Calculated properties

* Ba₆AgO₂ (space group C2/c, no. 15): r2SCAN+rVV10 nearest neighbours (Ba–O) 2.48 Å, nearest neighbours (Ba–Ag) 3.29 Å
* Mg₃PdAu₄ (space group P4/mmm, no. 123): r2SCAN volume 17.0 Å³/atom
* Ti₄Mo₃Ir (space group Pmmm, no. 47): r2SCAN formation energy -0.34 eV/atom
* BaSr3Pd8 (space group R3m): r2SCAN bulk modulus 88 GPa
* SrCoRhGe₂ (space group I4̄m2, no. 119): r2SCAN volume 18.4 Å³/atom
* Pa₈TiS₁₇ (space group C2/m, no. 12): r2SCAN states at Fermi level with spin-orbit coupling 0.65 per eV per atom
* Sr2Al2Br (space group R-3m): r2SCAN+rVV10 volume 29.9 Å³/atom
* C₁₈H₂₄MgN₂O₁₀ (space group P1̄, no. 2): r2SCAN+rVV10 shifted to the HSE06 gap refractive index at long wavelengths 1.70, electronic permittivity 2.89, refractive index at 589 nm 1.75, birefringence at long wavelengths 0.364, birefringence at 589 nm 0.420, Abbe number 20